Computed values

HSE06 predicts that NaAsS2 (R-3, No. 148) has a formation energy of -0.64 eV per atom.
r²SCAN predicts that CoIrIn6 (Cmmm) has a formation energy of -0.14 eV per atom.
HSE06 predicts that Gd7Cu16TaO32 (C2, No. 5) has a formation energy of -1.68 eV per atom.
PBE0 gives CaC2-II a formation energy of -0.03 eV per atom. As measured, CaC2 (C11, I4/mmm) has a formation enthalpy of -59.8 kJ/mol (298 K).
r²SCAN predicts that Ta8AsS (C2/m) has a formation energy of -0.31 eV per atom.
r²SCAN+rVV10 gives Ca7Mg2Sb2Te6 (P-3m1, No. 164) a formation energy of -1.61 eV per atom.
r²SCAN predicts that In2W6N9 (P-62m, No. 189) has a formation energy of -0.39 eV per atom.
r²SCAN predicts that Li3Ga3As4O12 (P21212, No. 18) has a formation energy of -1.81 eV per atom.